First-principles data

formula; symmetry; system; theory; remark; result
rhombohedral Co₂AuSi₄; R3̄m, #166; substitutional silver on the gold site (Ag_Au), 1/4 substitution; DFT-r2SCAN; -; density of states N(E) averaged over approximately EF ± 0.4 eV 0.363 states/eV per atom
tetragonal ZrNiSi; I4/mmm, #139; (001) facet, 19.4 Å thin film; rMS-RPBEl; -; work function φ 2.7 eV
tetragonal Sc₉HfAl₂; P4/mmm, #123; neutral interstitial aluminum (Alᵢ), 24 atoms/cell; DFT-r2SCAN; -; density of states N(E) averaged over approximately EF ± 0.4 eV 1.151 states/eV per atom
PdRuF6; R-3; -; SevenNet-l3i5 (machine-learned potential); -; frequency of the lowest Γ-point optical mode (negative values denote imaginary frequencies) 108.4 cm^-1
cubic HfRuFeGa; F4̄3m, #216; -; PBEsol+DMFT; -; "largest local d moment surviving at long times in the paramagnet 0.826 μ_B; maximum equal-time d-shell moment 1.868 μ_B; m*/m_band 1.659"
monoclinic SrSn₂Te₃; C2/m, #12; (010) facet, 13.7 Å thin film; DFT-r2SCAN; -; "average nearest-neighbor distance 3.098 Å; distance between the top and bottom atomic planes of the slab 11.85 Å; minimum interatomic distance 3.058 Å"
In6AlP7; C2; Ga substituting for In (site 3 of 3), 1 in 12; PET-OMat-S (machine-learned potential); -; ΔE_sub -0.3 eV
rhombohedral La₂CoMnO₆; R3̄, #148; (112̄0) facet, 5.5 Å thin film; DFT-r2SCAN; -; max. atomic spin moment ms 3.203 μ_B
rhombohedral Cs₃PS₃; R3m, #160; neutral cesium vacancy defect (v_Cs), 28-atom cell, μi = μi(pure element); DFT-r2SCAN; -; E_form 2.4 eV
tetragonal FeCuO; P4/nmm, #129; (100) facet, 11.3 Å thin film; DFT-PBEsol; not the ground state; "average nearest-neighbor distance 1.960 Å; distance between the top and bottom atomic planes of the slab 9.686 Å; minimum interatomic distance 1.834 Å"
orthorhombic Cd₂SnO₄; -; neutral titanium at an interstitial site (Tiᵢ), 28 atoms/cell; DFT-HSE06; -; "calculated largest spacing between adjacent energy levels near the Fermi level 1.102 eV; calculated E_gap (HOMO-LUMO) 0.329 eV"
rhombohedral Fe₃CoNi₃; R3m, #160; (112̄0) facet, 6.2 Å thin film; DFT-PBEsol; -; surface energy 2.7 J/m²